DFT results

r²SCAN+U gives FeBO3 [#62] a Néel temperature TN of 309 K, a mean-field transition temperature TMF of 431 K, a Curie-Weiss temperature θCW of -483 K, a spin-wave bandwidth of 45 meV and a maximum magnon propagation speed of 15 km s⁻¹. As measured, FeBO3 (R-3c) has a Néel temperature of 348.35 K (single crystal).